Calculated properties

a single Kr atom on free-standing monolayer hexagonal BN with a two-fused-ring nanopore of ten missing atoms, rimmed by 8 atoms each with one H (at the saddle point for crossing the sheet, with one of the relaxed defect's two inequivalent sides defined as upper) was studied in r2SCAN+rVV10, where its widening of the opening (mean in-plane move of the nearest H atoms away from the guest) equals 0.16 Å.